Simulation summary

Calculations on an ordered monolayer of the alkyne C6H10 (R-C≡CH → RCC* + ½ H2, R = butyl) on pristine (111) facet of Al (3.63 molecules/nm², 1 per cell) with rev-vdW-DF2 yield a N_gauche in the tails of 0 per cell, a mean number of surface anchoring bonds of 2 per molecule and an average C–Al bond length (molecule–surface) of 2.18 Å.
With rev-vdW-DF2, we obtain for an ordered monolayer of the alcohol C4H10O (R-OH → RO* + ½ H2, R = butyl) on pristine (111) facet of Ag (3.97 molecules/nm², 2 per cell) a N_gauche in the tails of 0 per cell, a mean number of surface anchoring bonds of 3 per molecule and an average O–Ag bond length (molecule–surface) of 2.31 Å.